Compound  Symmetry  Method  E_form [eV/atom]
Ca3AgSn2  No. 123  DFT-PBEsol  -0.56